At the transition-state theory on optB88-vdW//r2SCAN+rVV10 level, the reaction O-H* + HfCp2Cl2 → O-Hf(C5H5)2Cl* + HCl (HfCp2Cl2 = dichlorobis(cyclopentadienyl)hafnium) at a full inhibitor layer of aniline (bound by aniline + OH* → C6H6N* + H2O; 4.2 per nm²), less one molecule per cell, on a-HfO₂ slab with 6.7 surface OH per nm² (10 Pa gas pressure, 1.19 nm² cell) (remark: not checked against measurements; from a constrained structure, not a true saddle; one patch of a glass that a learned potential made; with estimated vibrations) shows a log10 k_fwd (k_fwd in s⁻¹, adsorbed reactant) at 250 °C of -1.8.

At the transition-state theory on rev-vdW-DF2//r2SCAN+rVV10 level, the reaction N-H* + SiHCl3 → N-SiCl3* + H2 on amorphous Si₃N₄, surface groups: 4.3 NH₂/nm² + 4.3 NH/nm² (10 Pa gas pressure, 1.16 nm² cell) (remark: this method missed its lab check on sticking probabilities; includes a surface proton's move; its edge-sharing tetrahedra may be unusually reactive; one patch of a glass that a learned potential made; other bonds change too; the slab has a lower form; with estimated vibrations) shows a log10 k_fwd (k_fwd in s⁻¹, adsorbed reactant) at 250 °C of 4.2.

At the transition-state theory on rev-vdW-DF2//r2SCAN+rVV10 level, the reaction Ru(dmbd)(CO)3 → Ru(dmbd)(CO)2* + CO* (Ru(dmbd)(CO)3 = tricarbonyl(2,3-dimethylbutadiene)ruthenium) at a full inhibitor layer of butylphosphonic acid (bound by BuPO3H2 → PC4H10O3* + ½ H2; 5.6 per nm²) on bare TiN(100) surface (10 Pa gas pressure, 1.78 nm² cell) (remark: not checked against measurements; a surface atom is drawn up, over an unknown barrier; from a constrained structure, not a true saddle; its electronic state is in doubt; with estimated vibrations) shows a log10 k_fwd (k_fwd in s⁻¹, adsorbed reactant) at 250 °C of -95.8.

At the transition-state theory on rev-vdW-DF2//r2SCAN+rVV10 level, the reaction O-H* + Mo(PhEt)2 → O-Mo(PhEt)(PhEt·H)* (Mo(PhEt)2 = bis(ethylbenzene)molybdenum) at a full inhibitor layer of ethanol (bound by EtOH + OH* → C2H5O* + H2O; 5.4 per nm²), less one molecule per cell, on amorphous Al2O3 with 7.2 OH per nm² (1.11 nm² cell, gas at 10 Pa) (remark: not checked against measurements; a spectator ligand has slipped on or left its metal; an unconfirmed saddle; crowded by its periodic images; one patch of a glass that a learned potential made; the slab has a lower form; with estimated vibrations) shows a log10 k_fwd (k_fwd in s⁻¹, adsorbed reactant) at 250 °C of -12.5.

At the transition-state theory on optB88-vdW//r2SCAN+rVV10 level, the reaction Hf(NMe2)4 → Hf(NMe2)3* + NMe2* (Hf(NMe2)4 = tetrakis(dimethylamido)hafnium) at a full inhibitor layer of C6H6 (bound by C6H6 → C6H6*; 2.5 per nm²) on bare Ru(0001) (1.57 nm² cell, gas at 10 Pa) (remark: not checked against measurements; from a constrained structure, not a true saddle; includes a rearrangement of the surface; the inhibitors move aside, over an unknown barrier; with estimated vibrations) shows a log10 k_fwd (k_fwd in s⁻¹, adsorbed reactant) at 250 °C of -4.7.

According to transition-state theory on optB88-vdW//r2SCAN+rVV10, the reaction Hf(NMe2)4 → Hf(NMe2)3* + NMe2* (Hf(NMe2)4 = tetrakis(dimethylamido)hafnium) at a full inhibitor layer of trichloro(propyl)silane (bound by Si(nPr)Cl3 → SiC3H7Cl2* + Cl*; 2.0 per nm²) on clean (111) surface of copper (10 Pa gas pressure, 1.48 nm² cell) (remark: not checked against measurements; the inhibitors move aside, over an unknown barrier; with estimated vibrations) has a log10 k_fwd (k_fwd in s⁻¹, adsorbed reactant) at 250 °C of 3.0.

At the transition-state theory on optB88-vdW//r2SCAN+rVV10 level, the reaction HfCp2Me2 → Hf(C5H5)2Me* + Me* (HfCp2Me2 = bis(cyclopentadienyl)dimethylhafnium) at a full inhibitor layer of aniline (bound by aniline → C6H6N* + ½ H2; 2.0 per nm²) on clean (110) surface of tungsten (10 Pa gas pressure, 1.48 nm² cell) (remark: not checked against measurements; from a constrained structure, not a true saddle; with estimated vibrations) shows a log10 k_fwd (k_fwd in s⁻¹, adsorbed reactant) at 250 °C of -5.8.

According to transition-state theory on HSE06-D3(BJ)//r2SCAN+rVV10, the reaction O-[C4H12NSi]* + MoCp2H2 → O-MoH(C5H5)2* + [C4H12NSi]H (MoCp2H2 = bis(cyclopentadienyl)dihydridomolybdenum) at a full inhibitor layer of bis(dimethylamino)dimethylsilane (bound by SiMe2(NMe2)2 + H* → SiC4H12N* + C2H7N; 2.1 per nm²) on a-SiO₂ slab with 4.1 surface OH per nm² (10 Pa gas pressure, 1.45 nm² cell) (remark: not checked against measurements; from a constrained structure, not a true saddle; one patch of a glass that a learned potential made; the slab has a lower form; with estimated vibrations) has a log10 k_fwd (k_fwd in s⁻¹, adsorbed reactant) at 250 °C of -27.0.

At the transition-state theory on rev-vdW-DF2//r2SCAN+rVV10 level, the reaction Hf(NMe2)4 → Hf(NMe2)3* + NMe2* (Hf(NMe2)4 = tetrakis(dimethylamido)hafnium) at a full inhibitor layer of aniline (bound by aniline → C6H6N* + H*; 4.5 per nm²), less one molecule per cell, on bare C54-TiSi2(001) (1.57 nm² cell, gas at 10 Pa) (remark: not checked against measurements; other bonds change too; the slab has a lower form; with estimated vibrations) shows a log10 k_fwd (k_fwd in s⁻¹, adsorbed reactant) at 250 °C of -9.4.

At the transition-state theory on rev-vdW-DF2//r2SCAN+rVV10 level, the reaction Si-H* + SiMe3(NMe2) → Si-NMe2* + SiHMe3 (SiMe3(NMe2) = (dimethylamino)trimethylsilane) on Si0.5Ge0.5(100)-(2×1), with one H on each dimer atom (1.22 nm² cell, gas at 10 Pa) (remark: this method missed its lab check on sticking probabilities; one random arrangement of the alloy; with estimated vibrations) shows a log10 k_fwd (k_fwd in s⁻¹, adsorbed reactant) at 250 °C of -1.8.

According to transition-state theory on HSE06-D3(BJ)//r2SCAN+rVV10, the reaction [C2H5O]* + Ru(EtCp)2 → EtCp* + [C2H5O]Ru(EtCp) (Ru(EtCp)2 = bis(ethylcyclopentadienyl)ruthenium) at a full inhibitor layer of ethanol (bound by EtOH + OH* → C2H5O* + H2O; 4.1 per nm²), less one molecule per cell, on a-TiO₂ slab with 4.1 surface OH per nm² (10 Pa gas pressure, 1.46 nm² cell) (remark: not checked against measurements; from a constrained structure, not a true saddle; one patch of a glass that a learned potential made; the constraint may raise the top; the products lie above the transition state; with estimated vibrations) has a log10 k_fwd (k_fwd in s⁻¹, adsorbed reactant) at 250 °C of -14.7.

At the transition-state theory on optB88-vdW//r2SCAN+rVV10 level, the reaction Hf(NMe2)4 → Hf(NMe2)3* + NMe2* (Hf(NMe2)4 = tetrakis(dimethylamido)hafnium) at a full inhibitor layer of acetylacetone (enol) (bound by Hacac → C5H7O2* + ½ H2; 2.4 per nm²) on bare Pt(111) (1.67 nm² cell, gas at 10 Pa) (remark: not checked against measurements; from a constrained structure, not a true saddle; other bonds change too; the inhibitors move aside, over an unknown barrier; with estimated vibrations) shows a log10 k_fwd (k_fwd in s⁻¹, adsorbed reactant) at 250 °C of -4.3.